First-principles data

Q: What does ωB97X-D3(BJ) give for the SiBr3F + HF → SiBr2F2 + HBr TS (protolysis, gas phase) (on the singlet surface)?
A: The Si-Br distance (breaking bond) is 2.49 Å, the Si-Br Mayer bond order (breaking bond) is 0.77, the H-F distance (breaking bond) is 1.05 Å, the H-F Mayer bond order (breaking bond) is 0.62, the Si-F distance (forming bond) is 1.88 Å and the Si-F Mayer bond order (forming bond) is 0.60.